formula & symmetry & method & formation energy [eV per atom] \\
\hline
ScTi₂AlN & P4/mmm, No. 123 & DFT-r2SCAN & -1.05 \\
Tl₂WBr₈ & C2/m, No. 12 & r2SCAN+rVV10 & -0.60 \\
In5I5Cl & C2/m & r2SCAN+rVV10 & -0.54 \\
Y₆Rh₅Au & Cmmm, No. 65 & DFT-r2SCAN & -0.87 \\
BaRuRhGe2 & I-4m2 & DFT-r2SCAN & -0.69 \\
Cu₃Ir₄O₁₂ & Im-3, No. 204 & r2SCAN+U & -0.87 \\
BaAuIn₄ & Cmcm, No. 63 & DFT-r2SCAN & -0.49 \\
YSc₁₂Zr₅ & C2/m, No. 12 & DFT-r2SCAN & 0.06 \\
CoNiSn₂ & P2/m, No. 10 & DFT-r2SCAN & -0.07 \\
NaYO₂ & R-3m, No. 166 & DFT-r2SCAN & -3.04 \\
La4GeSi3 & Cm & DFT-r2SCAN & -0.84 \\
Nb₅VRu₄ & P4/mmm, No. 123 & DFT-r2SCAN & -0.23 \\
Mg₁₇Ga₁₂ & I-43m, No. 217 & DFT-r2SCAN & -0.11 \\
Dy₃NiGaSe₇ & P6₃, No. 173 & DFT-r2SCAN & -1.56 \\
CaY₂GeC & P4/mmm, No. 123 & DFT-r2SCAN & -0.58 \\
MgGa2TiO6 & R3 & DFT-r2SCAN & -2.62 \\
Mg₂ZrIn₄ & I4/mmm, No. 139 & DFT-r2SCAN & -0.27 \\
CsTlZrF6 & P312 & DFT-r2SCAN & -3.38 \\
AcIBr2 & Cmcm & r2SCAN+rVV10 & -2.21 \\
NaAgZnCl₄ & Imma, No. 74 & DFT-r2SCAN & -1.37 \\
NaIn₂AlCl₆ & P-3m1, No. 164 & r2SCAN+rVV10 & -1.56 \\
PtInSb & P4/nmm & DFT-r2SCAN & -0.43 \\
SrMgF₄ & I4₁/a, No. 88 & DFT-r2SCAN & -3.97 \\
K₄Cu₃PdF₁₂ & Im-3m, No. 229 & DFT-r2SCAN & -2.31 \\